Within vdW-DF-cx, a sheet of PbBi2S4 [R-3m] (1 layer) is found to have a theoretical minimum direct band gap of 1.319 eV.

Within vdW-DF-cx, the (100) facet of BaAg2SiSe2Te2 [No. 5] (thickness t = 3.7 Å) is found to have a theoretical minimum direct band gap of 2.096 eV.

Within GW (G0W0 from r2SCAN), a (001)-oriented slab of Sr2SbBr (t_film ≈ 10 Å, surface ∥ parent {100}_cubic, outermost Sb → P) is found to have a theoretical minimum direct band gap of 2.526 eV.

A (010)-oriented slab of HCdOF (ca. 11 Å thick, in the ordered crystal's own setting) was studied in N12-SX, where its theoretical minimum direct band gap equals 3.944 eV.

MgZn5O6 [No. 12] was studied in HSE06, where its theoretical minimum direct band gap equals 3.122 eV.

The (11-20) facet of BaZrPd2Sb2 [No. 164] (thickness t = 9.1 Å) was studied in HSE06, where its theoretical minimum direct band gap equals 0.312 eV.

Pb5CdS6 [No. 12] was studied in HISS, where its theoretical minimum direct band gap equals 1.597 eV.

Within HSEsol, the (11-20) surface of ZnMoN2 [P63mc] (5.8 Å film) is found to have a theoretical minimum direct band gap of 0.496 eV.

Within r2SCAN, the (100) facet of Ca4BiTe2Br [No. 139] (thickness t = 15.7 Å) is found to have a theoretical minimum direct band gap of 1.503 eV.

Within HISS, a 2D slab of TlAu3O6 [No. 12] (2L) is found to have a theoretical minimum direct band gap of 3.987 eV.

The (001) facet of BaTeO4 [No. 14] (thickness t = 20.3 Å) was studied in sX-LDA, where its theoretical minimum direct band gap equals 4.062 eV.

Cs3GaF6 [No. 148] was studied in HSE06, where its theoretical minimum direct band gap equals 8.211 eV.

Within HISS, a (001) film of RhAsTe (about 12 Å thick) is found to have a theoretical minimum direct band gap of 0.799 eV.

Within HSE06, a (11-20) film of Y2AsSb (about 8 Å thick (on the ordered crystal's own axes)) (remark: doubtful) is found to have a theoretical minimum direct band gap of 0.706 eV.

Within PBEsol, Rb4GaI5 [No. 79] is found to have a theoretical minimum direct band gap of 3.107 eV.

The (010) facet of SrZn2F6 [No. 12] (thickness t = 4.0 Å) was studied in HISS, where its theoretical minimum direct band gap equals 7.944 eV.